Simulation summary

When the aqueous cleavage of the Si-O bond of Si(OH)F2-OH by acid hydrolysis with H3O⁺ (3 further explicit waters, etchant at 1 mol/L, associative path) is calculated with ωB97M-V/SMD//B3LYP-D4 (remark: this method missed its lab check; the change with temperature is unreliable; probably too high, as the hydronium must stay beside the bond), the activation free energy at 80 °C (largest rise from the reactants or any earlier minimum) is 69.3 kJ mol⁻¹, the log10 of the reaction rate per bond in 1/s from the Eyring equation at 80 °C with 1 M etchant is 2.6, the activation free energy at 160 °C (largest rise from the reactants or any earlier minimum) is 85.2 kJ mol⁻¹ and the log10 of the reaction rate per bond in 1/s from the Eyring equation at 160 °C with 1 M etchant is 2.7. When the aqueous cleavage of the Si-H bond of SiHF2-H by OH⁻ (3 further explicit waters, etchant at 1 mol/L, associative path) is calculated with ωB97M-V/SMD//B3LYP-D4 (remark: this method missed its lab check; the change with temperature is unreliable; another path, with a much lower barrier, may be taken instead), the activation free energy at 80 °C (largest rise from the reactants or any earlier minimum) is 80.0 kJ mol⁻¹ and the log10 of the reaction rate per bond in 1/s from the Eyring equation at 80 °C with 1 M etchant is 1.0. When the aqueous cleavage of the Si-N bond of Si(OH)3-NHSiH3 (a cluster model of silicon nitride) by acetic acid (3 extra explicit H2O, [etchant] = 1 M, associative pathway) is calculated with ωB97M-V/SMD//B3LYP-D4 (remark: this method missed its lab check; the change with temperature is unreliable; ωB97M-V's Si-N barriers are far below those from measured etch rates), the activation free energy at 80 °C (largest rise from the reactants or any earlier minimum) is 63.5 kJ mol⁻¹ and the log10 of the reaction rate per bond in 1/s from the Eyring equation at 80 °C with 1 M etchant is 3.5. When Ti–N bond cleavage in Ti(OH)3-NH2 (a cluster model of the oxidized titanium nitride surface) by F⁻ in aqueous solution (extra explicit waters: 3, etchant: 1 M, path: new group binds to the metal first) is calculated with ωB97M-V/SMD//B3LYP-D4 (remark: this method missed its lab check; the change with temperature is unreliable; the metal has fewer neighbors than in many solids, so may react far more easily than its film; the metal may hold too few waters; ωB97M-V's barriers on metals are below measured ones), the activation free energy at 80 °C (largest rise from the reactants or any earlier minimum) is 27.4 kJ mol⁻¹ and the log10 of the reaction rate per bond in 1/s from the Eyring equation at 80 °C with 1 M etchant is 8.8. We ran ωB97M-V/SMD//B3LYP-D4 on the NH3-aided aqueous reaction of water with the TiO2 model cluster Ti(OH)3-OTi(OH)3 that breaks the Ti–O bond (1 M etchant, +3 explicit H2O, hydrolytic cleavage) (remark: this method missed its lab check; the change with temperature is unreliable; the metal has fewer neighbors than in many solids, so may react far more easily than its film; the metal may hold too few waters; ωB97M-V's barriers on metals are below measured ones; forms with a further bridge, which can be much lower, were left out) and found that its activation free energy at 80 °C (largest rise from the reactants or any earlier minimum) is 47.8 kJ mol⁻¹ and its log10 of the reaction rate per bond in 1/s from the Eyring equation at 80 °C with 1 M etchant is 5.8. We ran ωB97M-V/SMD//B3LYP-D4 on Mo–O bond cleavage in MoO2(OH)-OMoO2OH (MoO3 cluster model) by acetic acid in aqueous solution (extra explicit waters: 3, etchant: 1 M, path: new group binds to the metal first) (remark: this method missed its lab check; the change with temperature is unreliable; rough, as its top isn't a saddle; B3LYP-D4 and ωB97M-V disagree, so the saddle may be misplaced; the metal has fewer neighbors than in many solids, so may react far more easily than its film; the metal may hold too few waters; ωB97M-V's barriers on metals are below measured ones; forms with a further bridge, which can be much lower, were left out) and found that its activation free energy at 80 °C (largest rise from the reactants or any earlier minimum) is 69.1 kJ mol⁻¹ and its log10 of the reaction rate per bond in 1/s from the Eyring equation at 80 °C with 1 M etchant is 2.6. When the wet-etch step in which HF in water breaks the Y-O bond of the Y2O3 cluster model Y(OH)F(H2O)-OY(OH)2(H2O) (extra explicit waters: 3, etchant: 1 M, path: new group binds to the metal first) is calculated with ωB97M-V/SMD//B3LYP-D4 (remark: this method missed its lab check; the change with temperature is unreliable; another path, with a much lower barrier, may be taken instead; the metal has fewer neighbors than in many solids, so may react far more easily than its film; the metal may hold too few waters; ωB97M-V's barriers on metals are below measured ones; forms with a further bridge, which can be much lower, were left out), the activation free energy at 80 °C (largest rise from the reactants or any earlier minimum) is 45.2 kJ mol⁻¹ and the log10 of the reaction rate per bond in 1/s from the Eyring equation at 80 °C with 1 M etchant is 6.2. We ran ωB97M-V/SMD//B3LYP-D4 on Si–O bond cleavage by H2O in the titanium silicate cluster Si(OH)3-OTi(OH)3 in aqueous solution (pure water, 3 explicit water molecules added, via the associative pathway) (remark: this method missed its lab check; the change with temperature is unreliable; the metal has fewer neighbors than in many solids, so may react far more easily than its film; the metal may hold too few waters; forms with a further bridge, which can be much lower, were left out) and found that its activation free energy at 80 °C (largest rise from the reactants or any earlier minimum) is 78.9 kJ mol⁻¹, its decadic logarithm of the Eyring–Polanyi rate per bond in s⁻¹ at 80 °C in neat water is 1.2, its activation free energy at 160 °C (largest rise from the reactants or any earlier minimum) is 95.4 kJ mol⁻¹ and its decadic logarithm of the Eyring–Polanyi rate per bond in s⁻¹ at 160 °C in neat water is 1.5.